Relaxed structures from a DFT study of these cases:
- an O vacancy with added 2 Cl near the interface of SiO2 on Si(001) (model 2)
- an O vacancy near the interface of SiO2 on Si(001) (model 2)

They can include metastable forms and reference structures, such as a clean host or a free molecule. Learned potentials proposed many of the starting structures, and made any amorphous part.

A periodic cell (Cl2H6O83Si167), relaxed in r2SCAN:
258
Lattice="12.1738 0 0 0 12.1738 0 0.0833 -0.0539 29.9199" pbc="T T T"
H 12.134 8.197 0.061
Si 9.081 6.96 0.196
Si 7.033 10.756 0.537
O 7.863 7.943 0.65
Si 4.122 5.25 0.671
Si 0.943 0.413 0.811
O 8.615 5.585 0.913
H 3.531 1.238 1.106
Si 10.068 3.015 1.071
O 3.861 6.8 1.056
Si 11.172 7.764 1.089
O 2.049 11.425 1.141
Si 4.916 1.765 1.215
Si 0.034 4.102 1.218
Si 10.915 11.649 1.248
Si 7.322 8.847 1.929
O 2.988 9.102 1.884
Si 6.148 0.059 2.21
Si 8.74 4.596 2.215
Si 1.138 2.337 2.296
Si 4.74 3.76 2.373
Si 3.542 7.652 2.413
Si 9.923 1.157 2.467
Si 12.058 6.073 2.461
Si 10.996 9.663 2.461
Si 2.516 10.567 2.453
Si 6.746 4.279 3.527
Si 5.592 8.004 3.499
Si 7.932 0.669 3.627
Si 9.033 9.194 3.614
Si 4.355 11.5 3.613
Si 2.959 3.007 3.68
Si 1.798 6.679 3.704
Si 10.273 5.461 3.812
Si 0.637 10.227 3.826
Si 11.646 1.815 3.867
Si 6.134 6.132 4.891
Si 3.678 1.166 4.975
Si 7.311 2.484 4.985
Si 9.639 7.353 5.037
Si 4.94 9.716 5.012
Si 8.489 11 5.009
Si 2.393 4.841 5.05
Si 0.047 12.11 5.125
Si 10.971 3.658 5.151
Si 1.222 8.433 5.167
Si 5.489 1.835 6.347
Si 4.294 5.484 6.304
Si 1.892 0.566 6.416
Si 9.112 3.039 6.423
Si 7.859 6.71 6.402
Si 11.499 7.89 6.429
Si 3.104 9.096 6.401
Si 6.704 10.365 6.402
Si 10.33 11.546 6.396
Si 0.614 4.272 6.481
Si 6.096 0.017 7.737
Si 4.884 3.665 7.714
Si 3.681 7.273 7.743
Si 9.737 1.198 7.76
Si 1.246 2.4 7.769
Si 8.501 4.878 7.763
Si 12.139 6.09 7.814
Si 7.282 8.537 7.768
Si 10.927 9.734 7.771
Si 2.481 10.922 7.772
Si 7.922 0.586 9.113
Si 11.579 1.784 9.121
Si 3.065 3.046 9.108
Si 6.691 4.251 9.126
Si 1.83 6.717 9.115
Si 5.469 7.915 9.129
Si 9.109 9.128 9.131
Si 0.606 10.342 9.1
Si 4.292 11.575 9.118
Si 10.317 5.465 9.156
Si 3.671 1.215 10.483
Si 7.299 2.393 10.469
Si 10.941 3.604 10.472
Si 2.433 4.877 10.457
Si 6.101 6.097 10.479
Si 9.717 7.318 10.493
Si 1.198 8.542 10.484
Si 4.878 9.757 10.484
Si 8.531 10.955 10.502
Si 12.188 12.137 10.51
Si 9.122 2.962 11.831
Si 0.593 4.266 11.801
Si 4.268 5.481 11.811
Si 3.016 9.208 11.817
Si 6.706 10.352 11.85
Si 1.855 0.592 11.858
Si 5.492 1.789 11.859
Si 7.909 6.721 11.862
Si 11.531 7.943 11.856
Si 10.368 11.512 11.893
Si 1.247 2.458 13.147
Si 8.504 4.82 13.115
Si 3.621 7.354 13.082
Si 9.74 1.153 13.243
Si 4.917 3.653 13.171
Si 12.076 6.073 13.152
Si 7.349 8.58 13.236
Si 10.956 9.708 13.337
Si 2.447 10.971 13.305
Si 6.054 12.125 13.255
Si 1.768 6.748 14.367
Si 5.424 7.989 14.428
Si 11.625 1.839 14.511
Si 3.096 3.031 14.493
Si 6.739 4.264 14.542
Si 10.254 5.408 14.527
Si 7.89 0.503 14.601
Si 0.621 10.376 14.702
Si 4.276 11.514 14.727
Si 9.145 9.067 14.751
Si 2.555 4.993 15.656
Si 6.203 6.239 15.727
Si 7.423 2.428 15.856
Si 10.918 3.608 15.9
Si 1.255 8.433 15.93
Si 12.192 0.127 16.002
Si 3.689 1.28 15.967
Si 9.311 6.937 16.039
Si 4.873 9.593 16.088
Si 8.509 10.934 16.125
O 7.618 6.965 16.215
Si 0.732 4.286 16.927
Si 11.427 7.641 16.941
Si 4.17 6.047 17.04
Si 10.145 0.175 17.211
Si 5.588 2.01 17.197
Si 9.331 2.464 17.27
Si 3.249 8.27 17.284
Si 1.856 0.779 17.367
Si 6.748 9.999 17.519
Cl 9.306 5.582 17.822
O 5.326 3.388 18.024
H 2.254 11.767 18.17
O 6.05 0.932 18.314
Cl 0.371 5.988 18.27
O 11.147 8.531 18.266
Si 1.537 2.836 18.544
Si 4.264 4.401 18.704
O 9.014 2.913 18.827
O 3.032 8.596 18.884
Si 6.088 11.659 19.021
O 2.927 3.533 19.06
Si 7.208 8.444 19.336
O 6.248 7.117 19.426
Si 10.53 11.729 19.417
O 8.774 7.974 19.487
Si 10.175 8.769 19.536
O 9.765 10.308 19.489
O 4.611 11.405 19.654
O 0.471 2.878 19.77
O 12.111 11.694 19.843
O 4.878 4.944 20.098
O 7.193 11.739 20.21
Si 8.883 3.111 20.43
Si 2.986 8.368 20.49
H 6.867 9.229 20.547
O 9.755 0.352 20.594
Si 5.404 6.383 20.619
O 2.373 0.053 20.806
O 11.058 8.555 20.846
O 1.5 7.913 20.927
O 7.894 1.977 21.033
O 8.203 4.483 20.977
O 4.109 7.298 20.968
Si 3.708 11.303 20.985
Si 8.217 0.4 21.132
O 10.364 3.025 21.075
Si 11.942 2.759 21.224
O 3.281 9.769 21.22
Si 0.794 12.108 21.172
Si 0.072 7.869 21.682
O 0.192 1.302 21.782
O 11.798 6.326 21.777
O 6.346 6.071 21.904
O 4.601 11.754 22.244
O 0.286 3.838 22.297
Si 7.327 4.834 22.31
O 0.681 10.961 22.278
H 8.127 12.083 22.507
O 6.477 3.54 22.803
Si 12.083 5.261 22.944
O 0.1 8.614 23.13
Si 12.235 10.186 23.536
O 8.275 5.241 23.569
O 1.186 5.812 23.745
Si 4.615 0.034 23.79
O 4.952 1.606 23.788
O 10.728 10.742 23.769
O 10.852 5.263 23.974
Si 6.099 2.681 24.119
O 3.153 11.906 24.417
Si 9.455 4.792 24.591
O 5.734 11.427 24.643
O 9.571 3.179 24.724
O 7.352 1.869 24.771
O 0.983 10.455 24.848
O 8.226 10.626 24.776
O 6.32 8.892 24.947
O 3.262 5.208 25.047
O 5.629 6.35 24.973
Si 9.746 11.095 25.012
O 9.674 0.538 25.207
O 5.507 3.729 25.19
Si 1.678 5.407 25.213
Si 8.842 1.918 25.417
Si 6.742 10.399 25.351
Si 4.766 5.104 25.544
Si 2.394 10.961 25.479
O 0.996 3.978 25.613
Si 6.069 7.613 25.883
O 3.329 9.7 25.876
O 9.235 5.47 26.053
O 1.306 6.621 26.222
O 10.342 10.186 26.208
O 2.919 2.429 26.597
O 7.415 7.266 26.707
O 0.459 1.558 26.818
Si 1.388 2.911 26.777
O 4.886 7.923 26.942
O 2.142 11.739 26.87
O 8.754 2.221 27.002
O 6.691 10.542 26.983
H 3.643 2.693 27.175
O 4.745 5.199 27.16
Si 8.31 6.038 27.257
Si 3.751 9.007 27.287
O 12.039 8.51 27.503
Si 1.114 7.441 27.607
Si 11.141 9.878 27.569
Si 0.911 0.232 27.669
O 7.33 4.837 27.756
O 2.448 8.308 27.941
O 12.009 11.217 27.864
O 5.456 2.941 28.089
O 1.141 3.708 28.146
Si 5.8 4.532 28.172
O 5.526 0.311 28.255
O 4.427 10.078 28.311
Si 5.847 10.882 28.354
O 9.287 0.154 28.482
Si 8.882 1.723 28.52
O 9.182 6.603 28.507
O 10.004 9.788 28.746
O 0.944 6.293 28.755
Si 5.878 1.688 29.041
O 1.292 0.745 29.162
O 7.473 1.83 29.301
Si 1.331 4.794 29.305
O 9.893 2.651 29.377
O 5.527 5.134 29.638
Si 9.397 11.096 29.572
O 2.908 4.714 29.741

A periodic cell (Cl2H6O83Si167, charge -2), relaxed in r2SCAN:
258
Lattice="12.1738 0 0 0 12.1738 0 0.0833 -0.0539 29.9199" pbc="T T T"
H 12.107 8.183 0.05
Si 9.074 6.948 0.204
Si 7.03 10.751 0.542
O 7.855 7.935 0.644
Si 4.115 5.237 0.678
Si 0.944 0.405 0.809
O 8.597 5.569 0.904
H 3.519 1.235 1.079
Si 10.07 3.009 1.071
O 3.849 6.787 1.055
Si 11.163 7.752 1.096
O 2.049 11.414 1.13
Si 4.906 1.754 1.215
Si 0.033 4.094 1.223
Si 10.917 11.639 1.241
Si 7.318 8.838 1.932
O 2.987 9.094 1.867
Si 6.141 0.049 2.212
Si 8.737 4.585 2.215
Si 1.139 2.325 2.296
Si 4.736 3.746 2.376
Si 3.538 7.646 2.414
Si 2.513 10.556 2.449
Si 9.92 1.148 2.457
Si 12.058 6.064 2.465
Si 10.991 9.656 2.459
Si 6.744 4.265 3.525
Si 5.588 7.995 3.499
Si 7.931 0.66 3.622
Si 9.03 9.185 3.614
Si 4.348 11.49 3.615
Si 2.958 2.993 3.687
Si 1.799 6.672 3.708
Si 10.268 5.453 3.811
Si 0.638 10.217 3.821
Si 11.642 1.805 3.864
Si 6.128 6.119 4.888
Si 3.678 1.154 4.982
Si 7.31 2.472 4.985
Si 9.64 7.342 5.042
Si 4.938 9.706 5.016
Si 8.489 10.992 5.011
Si 2.391 4.831 5.051
Si 0.05 12.1 5.122
Si 10.965 3.649 5.152
Si 1.218 8.427 5.168
Si 4.292 5.475 6.305
Si 1.89 0.558 6.42
Si 5.492 1.826 6.352
Si 9.109 3.025 6.426
Si 7.855 6.693 6.398
Si 11.5 7.877 6.437
Si 3.1 9.089 6.403
Si 6.706 10.355 6.403
Si 10.336 11.533 6.394
Si 0.611 4.261 6.483
Si 6.101 0.008 7.739
Si 4.883 3.655 7.715
Si 3.677 7.264 7.745
Si 9.742 1.184 7.754
Si 1.245 2.392 7.776
Si 8.499 4.866 7.761
Si 12.141 6.078 7.821
Si 7.28 8.52 7.758
Si 10.93 9.723 7.774
Si 2.478 10.914 7.778
Si 7.932 0.57 9.108
Si 11.578 1.775 9.125
Si 3.065 3.039 9.117
Si 6.688 4.239 9.125
Si 1.832 6.706 9.128
Si 5.468 7.904 9.127
Si 9.106 9.107 9.124
Si 0.607 10.333 9.111
Si 4.293 11.57 9.122
Si 10.315 5.452 9.158
Si 3.671 1.209 10.491
Si 7.307 2.377 10.462
Si 10.942 3.595 10.479
Si 2.434 4.865 10.47
Si 6.095 6.086 10.481
Si 9.72 7.305 10.498
Si 1.199 8.529 10.495
Si 4.879 9.748 10.485
Si 8.53 10.931 10.496
Si 12.189 12.13 10.517
Si 9.12 2.951 11.832
Si 0.592 4.254 11.811
Si 4.272 5.469 11.821
Si 3.021 9.201 11.822
Si 1.851 0.597 11.868
Si 5.507 1.781 11.852
Si 7.905 6.711 11.861
Si 11.532 7.926 11.87
Si 6.706 10.341 11.853
Si 10.359 11.484 11.877
Si 8.512 4.817 13.116
Si 3.623 7.346 13.092
Si 9.733 1.122 13.215
Si 1.241 2.455 13.174
Si 4.93 3.634 13.17
Si 12.078 6.059 13.171
Si 7.36 8.572 13.236
Si 10.957 9.702 13.339
Si 2.441 10.966 13.31
Si 6.051 12.118 13.257
Si 1.77 6.75 14.382
Si 5.432 7.984 14.433
Si 11.599 1.814 14.504
Si 3.099 3.047 14.508
Si 6.751 4.266 14.547
Si 10.253 5.396 14.543
Si 7.889 0.498 14.596
Si 0.62 10.367 14.715
Si 4.266 11.525 14.734
Si 9.162 9.029 14.752
Si 2.566 5 15.655
Si 6.232 6.249 15.746
Si 7.434 2.426 15.861
Si 10.911 3.568 15.881
Si 1.214 8.415 15.945
Si 12.207 0.127 16.008
Si 3.674 1.29 15.977
Si 9.356 6.919 16.08
Si 4.856 9.593 16.085
Si 8.518 10.913 16.102
O 7.643 6.988 16.228
Si 0.776 4.094 16.756
Si 4.174 6.066 17.038
Si 11.444 7.644 17.076
Si 10.151 0.138 17.201
Si 5.582 2.02 17.184
Si 9.341 2.439 17.285
Si 3.222 8.271 17.285
Si 1.853 0.79 17.399
Si 6.746 10.012 17.502
Cl 9.234 5.499 17.825
O 5.307 3.389 18.026
O 10.964 8.863 18.083
H 2.266 11.735 18.143
O 6.055 0.952 18.313
Si 1.521 2.871 18.525
Cl 0.207 6.377 18.539
Si 4.251 4.42 18.692
O 9.001 2.856 18.858
O 3.026 8.615 18.895
Si 6.107 11.679 19.009
O 2.909 3.57 19.065
Si 7.222 8.458 19.306
O 6.291 7.11 19.41
Si 10.53 11.755 19.42
O 8.794 8.014 19.461
Si 10.168 8.861 19.484
O 9.73 10.379 19.723
O 4.633 11.422 19.659
O 0.452 2.926 19.761
O 12.115 11.723 19.846
O 4.882 4.96 20.091
O 7.207 11.783 20.206
Si 8.887 3.111 20.448
O 9.774 0.499 20.524
Si 3.017 8.382 20.495
H 6.867 9.232 20.525
Si 5.431 6.393 20.596
O 11.167 8.524 20.683
O 2.387 0.08 20.813
O 8.185 4.488 20.969
O 4.168 7.34 20.963
O 1.578 7.884 21.021
Si 3.718 11.323 20.974
Si 8.254 0.425 21.115
O 7.902 2.001 21.121
O 10.365 3.094 21.113
Si 0.803 -0.027 21.161
Si 11.944 2.8 21.213
O 3.289 9.794 21.222
Si 0.09 7.865 21.635
O 0.2 1.34 21.774
O 11.774 6.342 21.798
O 6.354 6.086 21.903
O 4.609 11.771 22.243
O 0.306 3.858 22.308
Si 7.322 4.841 22.301
O 0.687 11.007 22.279
H 8.228 12.035 22.466
O 6.451 3.566 22.816
Si 12.082 5.276 22.949
O 12.215 8.645 23.073
Si 12.224 10.204 23.504
O 8.278 5.235 23.565
Si 4.612 0.038 23.787
O 4.943 1.613 23.806
O 1.182 5.834 23.757
O 10.723 10.774 23.761
O 10.86 5.261 23.994
Si 6.091 2.691 24.121
O 3.149 11.903 24.412
Si 9.455 4.792 24.59
O 5.728 11.429 24.646
O 9.572 3.18 24.735
O 7.348 1.878 24.767
O 0.978 10.437 24.825
O 8.222 10.629 24.771
O 6.319 8.893 24.947
O 3.264 5.219 25.049
O 5.635 6.348 24.983
Si 9.741 11.1 25.005
O 9.663 0.541 25.22
O 5.502 3.727 25.208
Si 1.679 5.414 25.215
Si 6.739 10.402 25.349
Si 8.834 1.923 25.422
Si 2.382 10.951 25.461
O 1.007 3.979 25.61
Si 4.765 5.107 25.552
Si 6.068 7.617 25.888
O 3.319 9.694 25.867
O 9.224 5.473 26.051
O 1.309 6.621 26.233
O 10.339 10.177 26.192
O 2.918 2.428 26.619
O 7.413 7.273 26.716
O 0.459 1.561 26.813
Si 1.387 2.915 26.782
O 4.881 7.928 26.942
O 2.127 11.73 26.852
O 8.741 2.223 27.006
O 6.693 10.539 26.98
H 3.643 2.705 27.191
O 4.737 5.203 27.168
Si 8.305 6.039 27.26
Si 3.746 9.015 27.284
O 12.038 8.513 27.499
Si 1.114 7.444 27.615
Si 11.132 9.879 27.559
Si 0.906 0.23 27.661
O 7.319 4.84 27.753
O 11.995 11.222 27.845
O 2.446 8.318 27.943
O 5.449 2.941 28.092
O 1.122 3.717 28.143
O 5.539 0.315 28.244
Si 5.793 4.531 28.179
O 4.425 10.091 28.298
Si 5.853 10.885 28.356
O 9.272 0.152 28.481
Si 8.877 1.724 28.525
O 9.18 6.596 28.509
O 9.993 9.789 28.73
O 0.948 6.296 28.761
Si 5.876 1.689 29.048
O 1.293 0.734 29.153
O 7.47 1.845 29.304
Si 1.327 4.792 29.314
O 9.898 2.648 29.37
O 5.523 5.132 29.644
Si 9.391 11.093 29.575
O 2.909 4.705 29.726

A periodic cell (Cl2H6O83Si167, charge -1, net moment 1 μB), relaxed in r2SCAN:
258
Lattice="12.1738 0 0 0 12.1738 0 0.0833 -0.0539 29.9199" pbc="T T T"
H 12.115 8.2 0.048
Si 9.06 6.967 0.188
Si 7.014 10.767 0.53
O 7.844 7.951 0.645
Si 4.096 5.258 0.665
Si 0.93 0.424 0.802
O 8.599 5.591 0.908
O 3.837 6.808 1.048
H 3.519 1.246 1.102
Si 10.052 3.026 1.082
Si 11.154 7.771 1.079
O 2.034 11.433 1.133
Si 4.904 1.777 1.211
Si 0.016 4.111 1.218
Si 10.899 11.661 1.236
Si 7.306 8.857 1.925
O 2.972 9.112 1.876
Si 6.136 0.069 2.205
Si 8.723 4.609 2.216
Si 1.125 2.345 2.29
Si 4.723 3.77 2.368
Si 3.525 7.661 2.406
Si 10.98 9.674 2.449
Si 2.501 10.577 2.447
Si 9.911 1.163 2.468
Si 12.042 6.085 2.455
Si 6.729 4.287 3.523
Si 5.576 8.011 3.491
Si 7.92 0.675 3.626
Si 9.02 9.203 3.607
Si 4.341 11.508 3.606
Si 2.945 3.013 3.676
Si 1.783 6.688 3.698
Si 10.26 5.473 3.81
Si 0.622 10.235 3.817
Si 11.636 1.821 3.865
Si 6.118 6.139 4.886
Si 3.666 1.171 4.971
Si 7.298 2.49 4.98
Si 2.377 4.848 5.043
Si 9.626 7.364 5.033
Si 4.926 9.723 5.003
Si 8.479 11.006 5.008
Si 10.959 3.666 5.145
Si 0.036 12.117 5.122
Si 1.207 8.443 5.159
Si 5.477 1.839 6.342
Si 4.279 5.489 6.296
Si 1.883 0.568 6.413
Si 9.102 3.043 6.416
Si 7.846 6.715 6.394
Si 11.487 7.899 6.424
Si 3.09 9.103 6.392
Si 6.691 10.368 6.394
Si 10.322 11.552 6.397
Si 0.603 4.278 6.477
Si 6.083 0.018 7.73
Si 4.869 3.67 7.705
Si 3.666 7.279 7.734
Si 9.725 1.204 7.759
Si 1.235 2.404 7.764
Si 8.491 4.882 7.753
Si 12.129 6.098 7.806
Si 7.269 8.541 7.759
Si 10.925 9.74 7.774
Si 2.473 10.924 7.771
Si 7.906 0.584 9.106
Si 11.573 1.784 9.118
Si 3.053 3.049 9.104
Si 6.678 4.255 9.111
Si 10.309 5.466 9.145
Si 1.819 6.724 9.111
Si 5.453 7.921 9.117
Si 9.098 9.13 9.12
Si 0.608 10.34 9.111
Si 4.283 11.577 9.118
Si 2.421 4.883 10.446
Si 3.648 1.215 10.481
Si 7.266 2.392 10.452
Si 10.938 3.609 10.463
Si 6.091 6.104 10.459
Si 9.717 7.323 10.477
Si 1.21 8.541 10.502
Si 4.871 9.757 10.483
Si 8.523 10.952 10.495
Si 12.183 12.138 10.513
Si 9.102 2.949 11.789
Si 0.59 4.271 11.8
Si 4.26 5.488 11.79
Si 7.905 6.727 11.835
Si 3.034 9.203 11.849
Si 6.699 10.353 11.847
Si 1.841 0.597 11.874
Si 5.46 1.796 11.858
Si 11.53 7.932 11.852
Si 10.362 11.498 11.887
Si 8.482 4.809 13.054
Si 3.673 7.344 13.105
Si 9.715 1.148 13.206
Si 1.224 2.466 13.161
Si 4.857 3.663 13.162
Si 12.086 6.077 13.157
Si 7.369 8.581 13.23
Si 6.021 12.123 13.242
Si 10.975 9.698 13.337
Si 2.433 10.971 13.327
Si 1.79 6.775 14.367
Si 11.567 1.851 14.483
Si 3.047 3.084 14.531
Si 6.712 4.259 14.474
Si 10.229 5.36 14.462
Si 5.499 7.954 14.474
Si 7.87 0.49 14.56
Si 0.612 10.361 14.746
Si 4.258 11.536 14.743
Si 9.161 9.098 14.754
Si 2.471 5.04 15.713
Si 7.387 2.427 15.773
Si 6.272 6.169 15.775
Si 10.975 3.628 15.892
Si 9.336 6.985 15.905
Si 1.347 8.44 15.939
Si 12.153 0.148 15.966
Si 3.661 1.319 15.98
Si 4.866 9.585 16.067
Si 8.503 10.963 16.13
O 7.774 6.606 16.412
Si 4.197 6.055 17.021
Si 0.559 4.766 17.08
Si 10.108 0.269 17.174
Si 5.6 2.032 17.181
Si 9.276 2.507 17.183
Si 1.742 0.977 17.301
Si 3.282 8.27 17.332
Si 11.082 6.511 17.517
Si 6.734 9.983 17.483
O 5.43 3.416 18.017
O 6.124 0.924 18.25
H 2.125 12.065 18.24
O 11.39 7.87 18.373
Si 1.448 3.088 18.451
Si 4.279 4.398 18.636
O 8.796 2.84 18.738
O 10.362 10.159 18.837
O 3.008 3.402 18.853
O 3.141 8.745 18.905
Cl 10.123 5.373 18.981
Cl 1.666 6.053 19.03
Si 6.059 11.651 18.954
Si 7.282 8.437 19.3
Si 10.641 11.677 19.302
O 6.364 7.075 19.409
O 8.885 8.104 19.378
Si 10.411 8.659 19.384
O 4.578 11.514 19.603
O 0.592 2.926 19.819
O 12.179 11.866 19.819
O 4.852 4.951 20.051
O 7.145 11.597 20.156
Si 8.848 2.94 20.353
Si 3.062 8.433 20.503
H 6.938 9.177 20.534
Si 5.434 6.368 20.564
O 9.718 11.991 20.604
O 11.107 8.729 20.833
O 2.411 0.082 20.866
O 10.366 2.754 20.86
O 4.191 7.342 20.94
O 7.979 1.742 21.004
O 8.206 4.288 21
Si 3.764 11.363 20.983
Si 8.215 0.151 21.109
O 1.576 8.136 21.067
Si 0.827 0.011 21.186
Si 11.939 2.767 21.178
O 3.453 9.813 21.253
Si 0.099 8.006 21.689
O 0.258 1.372 21.841
O 6.371 5.994 21.847
O 11.803 6.469 21.772
O 4.676 11.858 22.225
O 12.221 3.916 22.259
Si 7.307 4.738 22.276
O 0.649 11.008 22.26
H 8.049 11.871 22.488
O 6.431 3.462 22.77
Si 12.005 5.361 22.907
O 12.219 8.687 23.173
Si 12.2 10.264 23.531
O 8.217 5.173 23.557
O 1.149 5.794 23.722
Si 4.614 0.054 23.788
O 10.696 10.827 23.766
O 4.91 1.627 23.901
O 10.783 5.397 23.958
Si 6.084 2.689 24.14
O 3.142 11.886 24.37
Si 9.428 4.819 24.576
O 9.609 3.211 24.733
O 5.716 11.441 24.659
O 7.36 1.912 24.79
O 8.211 10.662 24.805
O 0.938 10.534 24.854
O 3.226 5.194 25.036
O 5.569 6.395 24.961
O 6.312 8.914 24.951
Si 9.731 11.138 25.021
O 9.665 0.576 25.242
O 5.529 3.786 25.182
Si 1.64 5.402 25.188
Si 8.852 1.965 25.427
Si 6.727 10.419 25.363
Si 4.734 5.131 25.53
Si 2.372 10.988 25.46
O 0.949 3.983 25.609
Si 6.032 7.638 25.882
O 3.279 9.71 25.87
O 9.184 5.489 26.04
O 1.282 6.622 26.202
O 10.338 10.212 26.201
O 2.89 2.456 26.579
O 7.369 7.273 26.714
O 0.432 1.564 26.818
Si 1.355 2.921 26.769
O 4.856 7.954 26.944
O 2.151 11.78 26.853
O 8.76 2.275 27.011
O 6.666 10.549 26.997
O 4.714 5.221 27.149
H 3.609 2.697 27.174
Si 8.272 6.048 27.252
Si 3.711 9.028 27.282
O 12.011 8.51 27.488
Si 1.088 7.441 27.586
Si 11.133 9.889 27.557
Si 0.908 0.241 27.66
O 7.298 4.844 27.756
O 2.416 8.313 27.934
O 12.023 11.212 27.861
O 5.42 2.953 28.08
O 1.113 3.708 28.146
Si 5.765 4.545 28.158
O 5.499 0.325 28.254
O 4.385 10.102 28.307
Si 5.812 10.895 28.357
O 9.27 0.178 28.474
Si 8.868 1.749 28.519
O 9.151 6.611 28.499
O 0.917 6.294 28.738
O 9.991 9.809 28.733
Si 5.855 1.705 29.034
O 1.286 0.755 29.154
O 7.45 1.851 29.285
Si 1.303 4.8 29.298
O 9.875 2.666 29.39
O 5.496 5.143 29.628
Si 9.38 11.115 29.559
O 2.88 4.722 29.736
